DFT results

Task: estimate the rev-vdW-DF2 on r²SCAN+rVV10 geometries result for one Si atom on free-standing monolayer h-BN with a four-atom hole (one N and its three neighbours) (at the point of landing) (remark: bonds of the sheet break open).
Answer: size of the largest atomic moment that opposes the main one (in its PAW sphere) 0.52 μB and size of the largest atomic moment (in its PAW sphere) 0.52 μB

Task: estimate the RPBE-D3(0) on r²SCAN+rVV10 geometries result for one He atom on suspended single-layer 1H-MoSe2 with one upper-face Se replaced by O (transition-state structure for through-plane transport).
Answer: size of the largest atomic moment that opposes the main one (in its PAW sphere) 0.09 μB and size of the largest atomic moment (in its PAW sphere) 0.09 μB

Task: estimate the HSE06-D3(BJ) on r²SCAN+rVV10 geometries result for one N2 molecule on unsupported graphene containing a single-hexagon pore of six vacant sites (chemisorbed) (remark: one such state, which may not be the lowest).
Answer: size of the largest atomic moment that opposes the main one (in its PAW sphere) 0.59 μB and size of the largest atomic moment (in its PAW sphere) 0.59 μB

Q: What does HSE06-D3(BJ) on r²SCAN+rVV10 geometries give for a single F atom on freestanding 1L h-BN with one V_N defect (at the permeation transition state, relaxed defect with two inequivalent sides, one labeled upper)?
A: The size of the largest atomic moment that opposes the main one (in its PAW sphere) is 0.37 μB, the size of the largest atomic moment (in its PAW sphere) is 0.37 μB and the calculated gap between the filled and empty levels at Γ (in a periodic sheet of 71 atoms) is 3.05 eV.